Calculated properties

compound	space group	case	method	result
Hf2O8TiV	Pm, monoclinic	neutral point defect v(O) (site 6 of 8), 24-atom cell	r2SCAN	net spin moment of the cell 2 μB; largest spin moment on one atom 0.740 μB
ordered Mg0.5Zn0.5O (11-20) surface	P3m1, trigonal	8.2 Å film	PBEsol	electron affinity 3.84 eV
Cd3SSe2	P-3m1, trigonal	neutral point defect V(S), 24-atom cell, from the pure elements	PET-MAD-S 1.6 (machine-learned potential)	formation energy 2.65 eV
Co2Hf	Fd-3m, cubic	neutral point defect V(Hf), 24-atom cell, Hf-rich	PBEsol	formation energy 2.47 eV